{"compound": "non-crystalline In-Zn oxide of metal composition In:Zn = 1:3", "system": "Zn atom (bonded to 2 O and 1 H; to 4 O without the defect; 1.48 Å from the defect) at an O vacancy holding one H (charge -1; as H on metal; the missing O was bonded to 1 In and 3 Zn; nearest metals Zn at 1.5 Å, Zn at 1.8 Å, In at 2.0 Å, Zn at 2.5 Å and Zn at 3.1 Å)", "method": "HSE06 on r2SCAN geometries", "remark": "such values missed their lab check; a learned potential made the glass; it may ionize in a larger cell; metals trap two of the electrons, and in HSE06 such forms are almost never as stable as charge +1", "⁶⁷Zn NQCC (C_Q) [MHz]": 12.5}